{"compound": "trigonal WPtS3Se", "space_group": "P3m1", "method": "PBEsol", "remark": "doubtful: it includes the strain energy of another functional's geometry", "formation energy [eV/atom]": -0.44}
{"compound": "orthorhombic Ca3YLu2Ir6", "space_group": "Cmmm", "method": "vdW-DF-cx", "remark": "doubtful: it includes the strain energy of another functional's geometry", "formation energy [eV/atom]": -0.54}
{"compound": "monoclinic Mg3HfTi2N6", "space_group": "C2/m", "method": "LAK", "remark": "doubtful: it includes the strain energy of another functional's geometry", "formation energy [eV/atom]": -1.56}
{"compound": "hexagonal RbBC", "space_group": "P63/mmc", "method": "LDA", "remark": "doubtful: it includes the strain energy of another functional's geometry", "formation energy [eV/atom]": 0.29}
{"compound": "rhombohedral InSb3SeTe5", "space_group": "R3m", "method": "r2SCAN+D3(BJ)-ATM", "formation energy [eV/atom]": -0.23}
{"compound": "trigonal Cs6OPo2", "space_group": "P-3m1", "method": "r²SCAN", "formation energy [eV/atom]": -1.17}
{"compound": "hexagonal Ta4ZnC2P", "space_group": "P-6m2", "method": "PBEsol", "formation energy [eV/atom]": -0.64}
{"compound": "tetragonal CaMgIn", "space_group": "P4/nmm", "method": "PET-OMAD-S (machine-learned potential)", "formation energy [eV/atom]": -0.35}
{"compound": "trigonal ordered Ta0.5Nb1.5CP", "space_group": "P3m1", "method": "HSE06", "formation energy [eV/atom]": -0.94}
{"compound": "orthorhombic ordered Cd0.25Hg0.5Zn0.25Te", "space_group": "Pmm2", "method": "r²SCAN", "formation energy [eV/atom]": -0.37}
{"compound": "Sn5GeAs6", "space_group": "Cm", "method": "HSE06+D3(BJ)", "formation energy [eV/atom]": -0.06}
{"compound": "orthorhombic Au3Al", "space_group": "Immm", "method": "PET-OMat-S (machine-learned potential)", "formation energy [eV/atom]": -0.26}
{"compound": "monoclinic Au2HgGeS2Se2", "space_group": "C2", "method": "PBEsol", "formation energy [eV/atom]": -0.13}
{"compound": "GaAlS2", "space_group": "P-6m2", "method": "vdW-DF2", "formation energy [eV/atom]": -0.98}
{"compound": "orthorhombic PtMn3B2", "space_group": "Fmm2", "method": "PBEsol", "formation energy [eV/atom]": -0.27}
{"compound": "hexagonal HfPtZn4", "space_group": "P6/mmm", "method": "HSE06", "remark": "doubtful: it includes the strain energy of another functional's geometry", "formation energy [eV/atom]": -0.42}